Formula & Space group & Functional & Result \\
\hline
BaZn2P2 & I4/mmm & hybrid DFT (HSE06) & computed band-gap energy 0.50 eV \\
Pt2Zn & I4/mmm, tetragonal & DFT-PBEsol & electron-phonon resistivity at 300 K 4.1 uOhm cm \\
MgIrSb & F-43m, cubic & DFT (r2SCAN) & magnetic moment 0.00 μB/atom \\
CuCoMn2O6 & P1, triclinic & r2SCAN+U & magnetic moment 0.20 μB/atom \\
CaWN2 & P63/mmc, hexagonal & DFT (r2SCAN) & ΔE_f -1.09 eV per atom \\
K2ZnBr4 & P21, monoclinic & r2SCAN, static, by perturbation theory & static powder SHG coefficient 0.44 pm/V; directional maximum of static d_SHG for like polarizations 1.00 pm/V \\
KNa3BaP2 & R3m, rhombohedral & hybrid DFT (HSE06) & computed smallest direct gap 1.52 eV \\
ordered Ba0.5Sr0.5Cu2Ga & R-3m, rhombohedral & r2SCAN+rVV10 & ΔE_f -0.26 eV per atom \\
LiPbO(OH) & P4/nmm & DFT (r2SCAN) & average electron effective mass 0.41 m_0 \\
LaZn2Ga2 & I4/mmm, tetragonal & phonons alone in PBEsol, at 300 K & electron mean free path at 300 K 9.4 nm \\
Ra3Pb2Se2 & R-3m, rhombohedral & r2SCAN+rVV10 & ΔE_f -1.52 eV per atom \\
Na3Sm2(BO3)3 & Amm2 & DFT (r2SCAN) & electronic dielectric constant 3.00; min. optical phonon freq. (Γ point) 45 1/cm; highest Γ-point phonon frequency including LO–TO splitting 1402 1/cm; mean wavenumber of the polar vibrational modes 141 1/cm \\